DFT results

With r2SCAN meta-GGA, we obtain for cleavage along the (10-10) plane of cadmium in P6_3/mmc (split where the atomic layer spacing is 1.71 Å) (remark: not checked against measurements) a rigid W_sep (both faces together, unrelaxed) of 1.374 J/m2, a peak tensile stress in unrelaxed cleavage of 9.52 GPa, a displacement jump at peak traction of 0.51 Å and a rigid W_sep per broken bond of 0.25 eV. With r2SCAN+rVV10 on r2SCAN geometries, we obtain for cleavage along the (01-11) plane of silica in P3_121 (α-quartz type, cleaved between atomic layers 0.94 Å apart, both surfaces O-terminated) (remark: not checked against measurements; the indices depend on the axes' setting, which may be turned 180° about c from the usual one) a rigid W_sep (both faces together, unrelaxed) of 6.04 J/m2 and a maximum traction under rigid separation (estimated at the r2SCAN peak-traction opening) of 46.1 GPa. With r2SCAN meta-GGA, we obtain for cleavage along the (001) plane of niobium arsenide in I4_1md (isostructural with NbAs, split between atomic planes initially 1.97 Å apart, exposing Nb on one face and As on the opposite face) (remark: not checked against measurements; r2SCAN probably overstates the clean faces' magnetism) a rigid W_sep (both faces together, unrelaxed) of 4.14 J/m2, a peak tensile stress in unrelaxed cleavage of 29.2 GPa, a displacement jump at peak traction of 0.6 Å and a rigid W_sep per broken bond of 1.55 eV.